At the PBEsol level, a slab cut parallel to the (101) plane of BaCo2N2 (thickness: approx. 8 Å, indexing: ordered cell, substitution: Cu for outermost Co) shows an E_vac − EF of 3.12 eV.
According to r²SCAN, a HfNb2Sn(010) slab (P2_1/m) (slab thickness = 5.4 Å) has a γ_surf of 2.05 J m⁻².
According to HSE03, a Sc4PdAg3(110) slab (P4/mmm) (slab thickness = 11.8 Å) (remark: doubtful: the k-mesh, or the interpolation on it, may be too coarse) has an electronic density of states near the Fermi level (within about 0.2 eV) of 0.699 states/eV per atom.
According to mTASK, sulfur substituting for bromine (S_Br) in a sheet of RhTeBr (1/12 substitution) (remark: doubtful) has an electron affinity χ of 4.76 eV.